Calculated properties

At the LAK on r2SCAN geometries level, an In atom (bonded to 6 O; 3.58 Å from the defect) at an O vacancy (charge 0; the missing O was bonded to 3 In and 1 Ga; nearest metals In at 1.7 Å, In at 2.2 Å, Ga at 2.2 Å, In at 2.3 Å and Ga at 3.5 Å) in a-InGaZnO$_{4}$ (remark: such values missed their lab check, which had only other elements; a learned potential made the glass; it may ionize in a larger cell) shows a QCC C_Q for In-115 of 236 MHz.